Calculated properties

Ga5P2As2Sb (I-4m2) by GFN1-xTB (tight binding) => modulus of rigidity (Hill average) 29.71 GPa, Hill Young's modulus EH 76.76 GPa, second-order elastic constant C11 107.9 GPa, second-order elastic constant C12 29.74 GPa, second-order elastic constant C13 46.85 GPa, second-order elastic constant C33 90.11 GPa
Ba6GeSnO2 (P4/mmm) by SevenNet-0 (machine-learned potential) (remark: without LO-TO splitting) => highest optical phonon frequency at Γ 282 1/cm